At the r2SCAN-D4//ωB97X-D3(BJ) level, gaseous TiCl(OH)2 (name: chlorodihydroxotitanium) (remark: not checked against measurements) shows a vertical ionisation energy (VIE) of 7.94 eV, an adiabatic IP of 7.69 eV and an EA_vert of 0.28 eV.
At the B2GP-PLYP-D3(BJ)//ωB97X-D3(BJ) level, gaseous SnOCl2 (name: dichlorooxotin) (remark: not checked against measurements) shows a vertical ionisation energy (VIE) of 10.49 eV, an adiabatic IP of 10.03 eV, an EA_vert of 1.67 eV, an EA_ad of 2.79 eV and a vertical photodetachment energy of the anion of 4.16 eV.
According to CCSD(T)//ωB97X-D3(BJ), gaseous AlMe (name: methylaluminium) has a vertical ionisation energy (VIE) of 7.88 eV and an adiabatic IP of 7.85 eV.
At the r2SCAN-D4//ωB97X-D3(BJ) level, gaseous AcOtBu (name: tert-butyl acetate) (remark: this method's mean absolute error is over its lab check's limit) shows a vertical ionisation energy (VIE) of 9.42 eV.
According to r2SCAN-D4//ωB97X-D3(BJ), gaseous Te(iPr)2 (name: diisopropyltellurium) (remark: not checked against measurements) has a vertical ionisation energy (VIE) of 7.38 eV and an adiabatic IP of 7.32 eV.
At the r2SCAN-D4//ωB97X-D3(BJ) level, gaseous TaCl3(NMe2) (name: trichloro(dimethylamido)tantalum) (remark: not checked against measurements) shows a vertical ionisation energy (VIE) of 6.72 eV, an adiabatic IP of 6.30 eV and an EA_vert of 0.50 eV.
According to r2SCAN-D4//ωB97X-D3(BJ), gaseous SiF2I (name: difluoroiodosilyl radical) (remark: not checked against measurements) has a vertical ionisation energy (VIE) of 9.33 eV, an EA_vert of 1.73 eV, an EA_ad of 2.67 eV and a vertical photodetachment energy of the anion of 3.28 eV.
At the B2GP-PLYP-D3(BJ)//ωB97X-D3(BJ) level, gaseous cyclopentanone shows a vertical ionisation energy (VIE) of 9.39 eV and an adiabatic IP of 9.22 eV.
At the CCSD(T)//ωB97X-D3(BJ) level, gaseous TeCl(NEtMe) (name: chloro(ethylmethylamido)tellurium) (remark: not checked against measurements) shows a vertical ionisation energy (VIE) of 8.23 eV, an EA_vert of 0.17 eV, an EA_ad of 1.46 eV and a vertical photodetachment energy of the anion of 2.83 eV.
At the PBE0-D3(BJ)//ωB97X-D3(BJ) level, gaseous CClI (name: chloroiodomethylene) shows a vertical ionisation energy (VIE) of 9.13 eV and an adiabatic IP of 8.41 eV.
At the ωB97M-V//ωB97X-D3(BJ) level, gaseous GaH(OMe) (name: hydrido(methoxo)gallium) (remark: not checked against measurements) shows a vertical ionisation energy (VIE) of 8.13 eV, an adiabatic IP of 7.06 eV, an EA_vert of 1.05 eV, an EA_ad of 1.55 eV and a vertical photodetachment energy of the anion of 1.93 eV.
According to PBE0-D3(BJ)//ωB97X-D3(BJ), gaseous GaCl2(NC4H8) (name: dichloro(pyrrolidino)gallium) has a vertical ionisation energy (VIE) of 8.52 eV.